Computed values

compound; case; theory; remark; result
HfO2(-111) (monoclinic, clean surface); one impact of a neutral 35 eV Ar atom, incident along the normal, aimed at a point 0.1 Å from the middle of the widest gap between the top atoms, on a line that passes 0.30 Å from O 2.0 Å below the top and 1.78 Å from Hf 1.5 Å below the top, slab at 0 K, depths below the host's highest atom, negative above it; r2SCAN molecular dynamics; one trajectory, not a mean; "distance from the projectile to its nearest atom (at 28.9 fs) 1.56 Å; distance from the projectile to its nearest atom (at 39.9 fs) 1.57 Å; distance from the projectile to its nearest atom (at 83.1 fs) 2.32 Å; distance from the projectile to its nearest atom (at 115.8 fs) 3.00 Å; distance from the projectile to its nearest atom (at 130.3 fs) 3.17 Å; distance from the projectile to its nearest atom (at 158.8 fs) 3.67 Å"
loss of F⁺ from gas-phase GeF2Br2⁺ leaving neutral GeFBr2; -; ωB97M-V//ωB97X-D3(BJ); not checked against measurements; dissociation energy at 0 K 11.32 eV
elementary step CH2CCHCCH* + * → CH2CCH* + CHC* on Mo(111); -; r2SCAN+rVV10//rev-vdW-DF2; the same calculation in rev-vdW-DF2 missed its lab check; "activation barrier from the adsorbed reactant 0.64 eV; energy of the transition state relative to the gas-phase reactant -5.15 eV"
diamond-cubic Si (Fd-3m) with 3.12% of its atoms replaced by Te (1.5×10²¹ cm⁻³); regularly spaced neutral dopants, constrained to the pristine r2SCAN cell, no SO coupling; r2SCAN; not checked against measurements; dopant scattering potential for electrons (rms matrix element times cell volume, between states 1.15 Å⁻¹ apart and 0.13 eV from the band edge) 74 eV Å³